1. Pd5SbSe2 (I4/mmm, No. 139): r2SCAN+rVV10 Se 4p electron count per atom (filled states) 4.3, selenium 4p band centre (filled states only, Fermi level at zero) -3.81 eV
2. La4MnOSe6 (P63mc, No. 186): r²SCAN O 2p electron count per atom (filled states) 4.7, band center ε_2p − E_VBM of occupied O states -3.82 eV, Se 4p electron count per atom (filled states) 4.7, band center ε_4p − E_VBM of occupied Se states -2.06 eV
3. LiNbO6Te (R3, No. 146): r²SCAN Nb 4d electron count per atom (filled states) 2.5, band center ε_4d − E_VBM of occupied Nb states -3.60 eV, Te 5s electron count per atom (filled states) 0.6, band center ε_5s − E_VBM of occupied Te states -9.37 eV, Te 5p electron count per atom (filled states) 1.2, band center ε_5p − E_VBM of occupied Te states -5.50 eV
4. C19H20INO3 (P1, No. 1): r2SCAN+rVV10 C 2p electron count per atom (filled states) 2.7, band center ε_2p − E_VBM of occupied C states -5.56 eV, H 1s electron count per atom (filled states) 0.6, band center ε_1s − E_VBM of occupied H states -6.40 eV, O 2p electron count per atom (filled states) 4.6, band center ε_2p − E_VBM of occupied O states -5.28 eV
5. OSn2Ti6 (I4/mmm, No. 139): r²SCAN Ti 3d electron count per atom (filled states) 2.9, titanium 3d band centre (filled states only, Fermi level at zero) -1.52 eV, Sn 5s electron count per atom (filled states) 1.4, tin 5s band centre (filled states only, Fermi level at zero) -8.57 eV, Sn 5p electron count per atom (filled states) 3.3, tin 5p band centre (filled states only, Fermi level at zero) -3.34 eV
6. K2O8P2V (P4bm, No. 100): r2SCAN+U O 2p electron count per atom (filled states) 5.0, band center ε_2p − E_VBM of occupied O states -4.08 eV
7. BFrO8P2Zn (P-1, No. 2): r²SCAN O 2p electron count per atom (filled states) 5.1, band center ε_2p − E_VBM of occupied O states -2.86 eV
8. Li4O6TeZn (C2, No. 5): r²SCAN Zn 3d electron count per atom (filled states) 9.9, band center ε_3d − E_VBM of occupied Zn states -4.14 eV, Te 5s electron count per atom (filled states) 0.7, band center ε_5s − E_VBM of occupied Te states -9.18 eV, Te 5p electron count per atom (filled states) 1.3, band center ε_5p − E_VBM of occupied Te states -5.36 eV
9. MgZn3Zr2 (P4/mmm, No. 123): r²SCAN Zr 4d electron count per atom (filled states) 3.6, zirconium 4d band centre (filled states only, Fermi level at zero) -1.60 eV, Zn 3d electron count per atom (filled states) 9.9, zinc 3d band centre (filled states only, Fermi level at zero) -7.29 eV
10. Dion–Jacobson LaO7RbTa2: r²SCAN Rb 4p electron count per atom (filled states) 6.0, band center ε_4p − E_VBM of occupied Rb states -8.87 eV, La 5d electron count per atom (filled states) 1.1, band center ε_5d − E_VBM of occupied La states -2.74 eV, La 4f electron count per atom (filled states) 0.2, band center ε_4f − E_VBM of occupied La states -1.66 eV
11. C24H28B2CaN16O2 (P-1, No. 2): r2SCAN+rVV10 B 2p electron count per atom (filled states) 1.5, band center ε_2p − E_VBM of occupied B states -6.70 eV, C 2p electron count per atom (filled states) 2.7, band center ε_2p − E_VBM of occupied C states -4.78 eV, O 2p electron count per atom (filled states) 5.1, band center ε_2p − E_VBM of occupied O states -3.61 eV
12. CoSn3Sr (I4mm, No. 107): r²SCAN Co 3d electron count per atom (filled states) 8.1, cobalt 3d band centre (filled states only, Fermi level at zero) -1.33 eV, Sn 5s electron count per atom (filled states) 1.6, tin 5s band centre (filled states only, Fermi level at zero) -7.21 eV, Sn 5p electron count per atom (filled states) 2.9, tin 5p band centre (filled states only, Fermi level at zero) -2.77 eV
13. C12H16Br2CuN2O3 (P-1, No. 2): r2SCAN+rVV10 N 2p electron count per atom (filled states) 3.6, band center ε_2p − E_VBM of occupied N states -5.42 eV, H 1s electron count per atom (filled states) 0.6, band center ε_1s − E_VBM of occupied H states -6.20 eV, Cu 3d electron count per atom (filled states) 9.3, band center ε_3d − E_VBM of occupied Cu states -2.10 eV
14. AuNi4Np (F-43m, No. 216): r²SCAN Au 5d electron count per atom (filled states) 9.5, gold 5d band centre (filled states only, Fermi level at zero) -4.80 eV
15. TlYTe2O8 (C2/c): r²SCAN Te 5s electron count per atom (filled states) 0.7, band center ε_5s − E_VBM of occupied Te states -10.25 eV, Te 5p electron count per atom (filled states) 1.3, band center ε_5p − E_VBM of occupied Te states -6.05 eV, O 2p electron count per atom (filled states) 5.0, band center ε_2p − E_VBM of occupied O states -3.01 eV
16. Bi2Hf2Ni4Sb2Zr (I-42m, No. 121): r²SCAN Bi 6s electron count per atom (filled states) 1.6, band center ε_6s − E_VBM of occupied Bi states -11.30 eV, Bi 6p electron count per atom (filled states) 3.7, band center ε_6p − E_VBM of occupied Bi states -2.91 eV, Sb 5s electron count per atom (filled states) 1.5, band center ε_5s − E_VBM of occupied Sb states -10.12 eV